bare TiN(100) surface, ordered monolayer of the phosphonic acid C6H2F5O3P (R-PO(OH)2 → RPO3H* + ½ H2, R = pentafluorophenyl), surface density 2.8 molecules per nm², 1 in each cell | rev-vdW-DF2 (remark: this kind of calculation missed its lab check; such changes were mostly too negative) | WF shift vs. uncoated substrate 0.96 eV
reaction Ru(cod)(CO)3* → Ru(cyclo[CCH2CH2CHCHCH2CH2CH])(CO)3* + H* on Ru(0001) precovered with 7.5 CO per nm², 1.59 nm² cell, cod: 1,5-cyclooctadiene | RPBE//rev-vdW-DF2 | E<sub>TS</sub> relative to the gas-phase reactant 1.82 eV | ΔE<sub>TS</sub> relative to the clean surface (gas-phase reference for both) 2.48 eV